Calculated properties

spinel Cd<sub>2</sub>SnO<sub>4</sub> was studied in MACE-MPA-0 (machine-learned potential), where its Θ<sub>D</sub> (elastic) equals 309.6 K.
BiSb in Pm-3m, cubic was studied in DFT (r2SCAN), where its mean atomic volume equals 29 Å^3/atom.